Crystal, Space group, Theory, Remark, Energy of mixing from HgCoS2 and CuCoS2 in the R-3m structure [meV/atom]
CuHg₃Co₄S₈, "R-3m, no. 166", GGA-PBEsol, doubtful: the cell and its end members may not have kept one structure, 20.84